Simulation summary

CuAuI2 (I-42d)
functional: HSE06 hybrid DFT
theoretical minimum vertical gap between the valence and conduction bands: 1.52 eV

CsSb4O6I (P6/mmm)
functional: HSE06 hybrid DFT
theoretical minimum vertical gap between the valence and conduction bands: 3.62 eV

(H3O)Cl (R3m)
functional: r2SCAN+rVV10
theoretical minimum vertical gap between the valence and conduction bands: 5.91 eV

wolframite InTaO4
functional: HSE06 hybrid DFT
theoretical minimum vertical gap between the valence and conduction bands: 5.42 eV

KIn(SO4)2 (R-3)
functional: HSE06 hybrid DFT
theoretical minimum vertical gap between the valence and conduction bands: 6.41 eV

MgGa2N2 (P63/mmc)
functional: HSE06 hybrid DFT
theoretical minimum vertical gap between the valence and conduction bands: 2.80 eV
volumetric mass density: 5.49 g/cm3

RaMg(CO3)2 (R-3m)
functional: HSE06 hybrid DFT
theoretical minimum vertical gap between the valence and conduction bands: 6.23 eV

yellow TlI
functional: HSE06 hybrid DFT
theoretical minimum vertical gap between the valence and conduction bands: 2.65 eV
experimental value: band gap = 2.79 eV

RbLa2CuTe2S2 (Cmcm)
functional: r2SCAN meta-GGA
theoretical minimum vertical gap between the valence and conduction bands: 1.32 eV

Tl2HgBr4 (P21)
functional: HSE06 hybrid DFT
theoretical minimum vertical gap between the valence and conduction bands: 3.11 eV

Cs2Te3 (Cmc21)
functional: HSE06 hybrid DFT
theoretical minimum vertical gap between the valence and conduction bands: 1.27 eV

RbAuO (I4/mmm)
functional: HSE06 hybrid DFT
theoretical minimum vertical gap between the valence and conduction bands: 2.75 eV
volumetric mass density: 6.68 g/cm3
energy relative to the most stable decomposition products: -86 meV atom⁻¹

CaHfBr6 (R-3)
functional: r2SCAN+rVV10
theoretical minimum vertical gap between the valence and conduction bands: 3.53 eV

ZnTe4Cl4 (I-4)
functional: HSE06 hybrid DFT
theoretical minimum vertical gap between the valence and conduction bands: 1.82 eV

Cs2NbO3Cl (P4mm)
functional: r2SCAN+rVV10
theoretical minimum vertical gap between the valence and conduction bands: 3.10 eV

LuCuTeSe (P3m1)
functional: HSE06 hybrid DFT
theoretical minimum vertical gap between the valence and conduction bands: 1.56 eV

MoPSe2 (P-3m1)
functional: HSE06 hybrid DFT
theoretical minimum vertical gap between the valence and conduction bands: 1.81 eV

Y3HgInCl12 (C2/m)
functional: HSE06 hybrid DFT
theoretical minimum vertical gap between the valence and conduction bands: 1.03 eV

ordered Hg0.5Zn0.5S (I-42d)
functional: HSE06 hybrid DFT
theoretical minimum vertical gap between the valence and conduction bands: 1.66 eV

CaNbO3(OH) (P21)
functional: HSE06 hybrid DFT
theoretical minimum vertical gap between the valence and conduction bands: 4.60 eV

Cd2SiO4 (I4/mmm)
functional: HSE06 hybrid DFT
theoretical minimum vertical gap between the valence and conduction bands: 3.72 eV
volumetric mass density: 7.22 g/cm3
energy relative to the most stable decomposition products: 284 meV atom⁻¹

LiInH4 (I41/a)
functional: HSE06 hybrid DFT
theoretical minimum vertical gap between the valence and conduction bands: 3.92 eV

NaAgPdCl6 (P312)
functional: HSE06 hybrid DFT
theoretical minimum vertical gap between the valence and conduction bands: 1.25 eV

orthorhombic LaTaO4
functional: HSE06 hybrid DFT
theoretical minimum vertical gap between the valence and conduction bands: 5.02 eV
theoretical fundamental gap including spin–orbit effects: 4.89 eV

Li2UMo2O10 (P-1)
functional: r2SCAN meta-GGA
theoretical minimum vertical gap between the valence and conduction bands: 2.81 eV

In5As3S3 (Pmm2)
functional: HSE06 hybrid DFT
theoretical minimum vertical gap between the valence and conduction bands: 0.97 eV
volumetric mass density: 4.69 g/cm3
energy relative to the most stable decomposition products: 28 meV atom⁻¹

cubic perovskite TlMgF3
functional: HSE06 hybrid DFT
theoretical minimum vertical gap between the valence and conduction bands: 5.35 eV
theoretical fundamental gap including spin–orbit effects: 4.99 eV

YNiO3 (R-3)
functional: r2SCAN+U
theoretical minimum vertical gap between the valence and conduction bands: 0.56 eV

Sr2H2IBr (P4mm)
functional: HSE06 hybrid DFT
theoretical minimum vertical gap between the valence and conduction bands: 4.53 eV

Na2Ca(O2)2 (C2/m)
functional: HSE06 hybrid DFT
theoretical minimum vertical gap between the valence and conduction bands: 4.46 eV

Na2Al2O(BO3)2 (P-3m1)
functional: HSE06 hybrid DFT
theoretical minimum vertical gap between the valence and conduction bands: 5.28 eV
volumetric mass density: 2.08 g/cm3
energy relative to the most stable decomposition products: 71 meV atom⁻¹
experimental value: Na2Al2O(BO3)2 (trigonal, P-31c): density = 2.532 g/cm³ (powder, calculated from X-ray cell, X-ray Rietveld refinement)

K3SbO3 (P213)
functional: HSE06 hybrid DFT
theoretical minimum vertical gap between the valence and conduction bands: 4.42 eV
theoretical fundamental gap including spin–orbit effects: 4.40 eV